Computed values

one Ne atom on free-standing graphene with a trivacancy, saddle-point configuration for penetration; HSE06-D3(BJ) on r2SCAN+rVV10 geometries (remark: the spin state depends on the k-mesh); M_tot (spin) 0.00 Bohr magnetons; magnitude of the largest atomic moment opposing the main one, in its PAW sphere 0.14 Bohr magnetons; magnitude of the largest atomic moment in its PAW sphere 0.59 Bohr magnetons
reaction Ru(CH3)Cp(CO)2* → Ru(CH3)(CO)2* + (Cp)* on Ru(0001) precovered with 6.3 CH3 per nm², slab area 1.59 × 10⁻¹⁴ cm² per cell; RPBE//rev-vdW-DF2 (remark: the layer rearranges into a higher form than its reference, and a lower one may exist; the search may have missed a lower arrangement of the layer; a lower path may have been missed; only an estimate, as no saddle converged); transition-state energy relative to the gas-phase reactant 3.61 eV
B1 magnesium oxide, Pt at an interstitial site (Ptᵢ), in the lowest-energy configuration along its migration path; HSE06 (remark: not checked against measurements); relaxation volume of the defect with charge 0 36.2 Å^3
extra Ag atom in amorphous hydrogenated SiC (SiC:H) containing 42% H, EF = E_CBM − Eg/2; r2SCAN (remark: not checked against measurements; the glass is a bond-switching model; no lower charge was tried); thermodynamically stable charge state -1 e
SiH₂Br₂(ads) → SiH₂Br(ads) + Br(ads) on C54-TiSi₂(131) (Si/Ti termination, a < b < c); r2SCAN+rVV10//rev-vdW-DF2 (remark: not checked against measurements; an adsorbate has partly split); reaction energy E_rxn, non-interacting separate adsorbates -1.12 eV
crystalline SiO₂ in the α-cristobalite form, (101) face, with 4.9 F atoms/nm², ligand transfer F* + Htfac → tfac* + HF (tfac = trifluoroacetylacetonate), which hands tfac to a top Si atom (originally bonded to 3 O and 1 F), periodic surface cell, 1.63 nm² in area; rev-vdW-DF2//r2SCAN+rVV10 (remark: r2SCAN+rVV10 missed its lab check on barriers; the product has a lower form); largest cumulative energy rise from any state to a later one on the reaction and desorption pathway 1.48 eV
otherwise H-terminated 3C-SiC(001)-(2×1) surface, reaction SiCl3CH3(g) → SiCl2CH3* + Cl* (dissociative adsorption) at the two atoms of one dimer (bare Si and bare Si), slab model with a 1.52 nm² lateral cell; transition-state theory on HSE06-D3(BJ)//r2SCAN+rVV10 (remark: r2SCAN+rVV10 missed its lab check on barriers); base-10 logarithm of the per-site rate (s⁻¹, per free site) of barrier crossing from the gas at 1 Torr and 1100 °C 2.9; base-10 logarithm of the per-site rate (s⁻¹, per free site) of barrier crossing from the gas at 1 Torr and 1350 °C 2.6; base-10 logarithm of the per-site rate (s⁻¹, per free site) of barrier crossing from the gas at 1 Torr and 1600 °C 2.5; common logarithm of the rate constant in s⁻¹ for the adsorbed reactant to cross the barrier at 1100 °C 11.4; common logarithm of the rate constant in s⁻¹ for the adsorbed reactant to cross the barrier at 1350 °C 11.5; common logarithm of the rate constant in s⁻¹ for the adsorbed reactant to cross the barrier at 1600 °C 11.5
entrance-channel complex of the gas-phase Ta(CH₃)₃Cl₂ + OH → Ta(CH₂)(CH₃)₂Cl₂ + H₂O abstraction, multiplicity = 2; ωB97X-D3(BJ); r(C–H) of the scissile bond 1.10 angstrom; MBO of the C–H bond that breaks in the reaction 0.94; d(O–H) for the bond formed by the reaction 2.78 angstrom; oxygen-hydrogen bond order from Mayer analysis for the bond that the reaction forms 0.00
Ge interstitial in a-ZrB₂, inserted into the largest voids, then relaxed, average over sites; r2SCAN (remark: this method missed its lab check; a learned potential made the glass; single hops understate the barrier to diffusion); lowest single-hop migration barrier 1.75 eV; solution energy at the saddle point of the lowest-barrier hop, relative to bulk Ge 2.73 eV
amorphous indium-gallium oxide (1:1 In:Ga), Ga atom (with a share of the trapped electrons; neighbours O at 1.91, 1.93 and 1.98 Å; nearest metal Ga at 2.45 Å; 2.26 Å from the defect) at an O vacancy holding one H (charge -1; as H on metal; the missing O was bonded to 2 In and 2 Ga; nearest metals Ga at 2.3 Å, In at 2.3 Å, Ga at 2.5 Å, In at 2.7 Å and Ga at 2.8 Å); LAK on r2SCAN geometries (remark: such values missed their lab check; a learned potential made the glass; it may ionize in a larger cell; metals trap two of the electrons, and in HSE06 such forms are almost never as stable as charge +1); ⁷¹Ga NMR quadrupolar coupling parameter C_Q -29.9 MHz; quadrupolar asymmetry parameter ηQ 0.31
cubic yttrium oxide, O self-interstitial (Oᵢ), spin-polarized, total moment 1 μB at charge state -1 and 0 μB at charge state -2; r2SCAN (remark: one charge is never the lowest (negative U); such energies were too low in their lab check); vertical emission energy for recombination of a conduction band electron with the defect in charge state -1 2.19 eV
gas-phase dissociative electron capture by Mg(OH)(2,4-pentanedionate) yielding 2,4-pentanedionate and neutral Mg(OH), acac: acetylacetonato; CCSD(T)//ωB97X-D3(BJ) (remark: not checked against measurements); reaction threshold energy from thermochemistry at 0 K 2.47 eV
OSG (SiCOH) with one methyl group per three Si atoms (modeled as Si₃₀C₁₀O₅₅H₃₀), reaction Si-O + HBr → Si-Br + H-O of one molecule with one Si-O bond, at one 1.63 Å bond in a bridge with Si–O–Si angle 151°, chosen for an energetically low product, nearest neighbours 3 O and 1 C for the attacked Si and 2 Si for the leaving O; PBE0-D3(BJ) on r2SCAN+rVV10 geometries (remark: not checked against measurements; the glass is a bond-switching model); encounter complex energy relative to the infinitely separated molecule and glass 0.07 eV
monoclinic gallium oxide, Be-for-Ga substitution complexed with a Cl-for-O substitution (BeGa–ClO), charge 0, on the Ga site with 4 O at 1.84 to 1.87 Å and the O site with 3 Ga at 1.84 to 1.94 Å, atom: Cl with 1 Be at 2.21 Å, 2 Ga at 2.35 Å and 2 O at 2.86 to 2.87 Å, part of the defect; r2SCAN; net Bader charge on Cl in the ground state -0.69 e
decomposition of surface-bound HCOOH to surface-bound CHOH and O on Mo(110) with 2.7 coadsorbed N(CH₃)₂ per nm², slab area 1.12 × 10⁻¹⁴ cm² per cell; harmonic transition-state theory on rev-vdW-DF2 (remark: this method missed its lab check on clean surfaces' barriers; the barrier may be too high, as the path starts above the reactants' lowest state; any barrier to entering the layer is left out); log10 of the reactive sticking probability at 300 °C, assuming no blocking by the layer 0.0
monoclinic (P21/c) Hf₀.₅Zr₀.₅O₂ where Al occupies 3.12% of the cation sites and H occupies 1.56% of the anion sites, unstressed, disorder represented by a single Zr₁₆Hf₁₅AlO₆₃H quasirandom cell; r2SCAN+rVV10 (remark: not checked against measurements); relative energy with respect to the ferroelectric Pca2_1 phase -33.5 meV per formula unit
fluorite calcium fluoride, P-for-Ca substitution (PCa); DD-RSH-CAM (remark: the host's gap may be too wide); (+/0) level's depth below the conduction band minimum 4.32 eV
wurtzite aluminum nitride, B-for-Al substitution complexed with a Li-for-Al substitution (BAl–LiAl), charge 0, spin 1, about C1 symmetry, nucleus: Li with 4 N at 1.89 to 2.33 Å, part of the defect, 2.33 Å from the atom with the most spin; PBEsol on HSE06 geometries; a_iso(⁷Li) -5.14 MHz; dipolar HFCC A_dip of ⁷Li (A∥ = A_iso + 2A_dip) -0.86 MHz; ⁷Li quadrupolar coupling constant CQ 0.35 MHz; net spin within the atom's Voronoi cell 0.057 electrons
beryllium telluride [#216], tensile axis ∥ [100], all other σij = 0; r2SCAN (remark: past the first instability in r2SCAN); strain energy at 45% tensile strain 951.9 meV per atom; strain energy at 47.5% tensile strain 1036.5 meV per atom; strain energy at 50% tensile strain 1120.8 meV per atom; strain energy at 52.5% tensile strain 1203.4 meV per atom
amorphous indium-zinc oxide (1:2 In:Zn), O atom (neighbours Zn at 1.98 Å (which has 4 O), In at 2.18 Å (5 O), In at 2.23 Å (6 O), Zn at 2.24 Å (3 O); 3.2 Å from the defect) at an O vacancy (charge 0; the missing O was bonded to 3 Zn; nearest metals Zn at 1.5 Å, Zn at 1.7 Å, Zn at 1.7 Å, Zn at 2.9 Å and Zn at 3.2 Å), broadening width 1 eV, energies corrected to reproduce the experimental peak in ZnO; LAK with a full core hole on r2SCAN geometries (remark: not checked against measurements; a learned potential made the glass); cross section at the 1st of 2 maxima in the O K-edge NEXAFS spectrum 1.14 Mb; O K-edge XANES peak height (absolute cross section, 2nd of 2 peaks) 0.43 Mb
monoclinic hafnium oxide, Nb-for-Hf substitution complexed with a Zr-for-Hf substitution (NbHf–ZrHf), charge 0, spin 1/2, about C1 symmetry, nucleus: Hf with 7 O at 2.04 to 2.24 Å, 3.41 Å from the atom with the most spin; HSE06; net spin within the atom's Voronoi cell 0.006 electrons; s-orbital spin population in the atom's PAW sphere 0.001 electrons; d-projected spin magnetization within the atom's PAW sphere 0.005 electrons
Ni3Al [Pm-3m], interstitial Br, most stable site, Br next to 6 Ni, host Ni displaced off the lattice sites; r2SCAN (remark: run without spin, though r2SCAN would give the crystal moments); Br Bader charge -0.52 e; V_Bader(Br) 14.6 Å^3
platinum dialuminide [#225], Zn-for-Al substitution (ZnAl), Δμi ≤ 0 and vacancy E_f ≥ 0 as the only bounds on the rich limits, no limits from other compounds; RPBE on r2SCAN geometries (remark: not checked against measurements); solution energy of Zn under Pt-rich conditions, relative to bulk Zn -0.56 eV; solution energy of Zn under Al-rich conditions, relative to bulk Zn 0.76 eV
otherwise clean Si₀.₅Ge₀.₅(001)-(2×1) coherently strained to Si (−2.0% strain), reaction SH* → S* + H* (decomposition of an adsorbed fragment; the group's H moves to a surface Si atom that is two bonds from its site) at the two atoms of one dimer (Si-SH and Si-H), slab model with a 2.36 nm² lateral cell; RPBE//r2SCAN+rVV10 (remark: not checked against measurements; one random arrangement of the alloy; the reference surface relaxed to a lower form); energy of reaction 0.18 eV; reaction energy to the product, at the best site found -0.28 eV